We ran r²SCAN on α2-Au3Zn and found that its 400–700 nm absorption cross section per volume of a sphere in water in the small-particle limit is 21 μm²/μm³ and its 700–1350 nm absorption cross section per volume of a sphere in water in the small-particle limit is 1.6 μm²/μm³.
When rhombohedral ZrHSeBr (space group R3m, rhombohedral) is calculated with r2SCAN+rVV10, the magnitude of e²qQ/h at the H site is 0.043 MHz, the H NQR frequency ν_NQR (highest line) is 0.033 MHz, the electric field gradient V_zz at Se is -2.26 ×10²¹ V/m², the EFG asymmetry parameter η at the Se site is 0.00, the electric field gradient V_zz at Br is 6.85 ×10²¹ V/m² and the EFG asymmetry parameter η at the Br site is 0.00.